DFT results

Q: What does r²SCAN give for ZrPdGe (P21/m)?
A: The average QTAIM charge of Zr is 1.61 e, the average QTAIM charge of Pd is -0.80 e and the average QTAIM charge of Ge is -0.81 e.

Task: estimate the r²SCAN result for Li2MnTiSe4 (P2/m, No. 10).
Answer: average QTAIM charge of Li 0.90 e, average QTAIM charge of Mn 1.20 e, average QTAIM charge of Ti 1.74 e and average QTAIM charge of Se -1.19 e

Q: What does r²SCAN give for Na3Am2(BO3)3 (Amm2, No. 38)?
A: The average QTAIM charge of Na is 0.89 e, the average QTAIM charge of Am is 2.15 e, the average QTAIM charge of B is 2.39 e and the average QTAIM charge of O is -1.57 e.

Task: estimate the r²SCAN result for VRhPd2 (Pmmn).
Answer: average QTAIM charge of V 1.28 e, average QTAIM charge of Rh -0.43 e and average QTAIM charge of Pd -0.43 e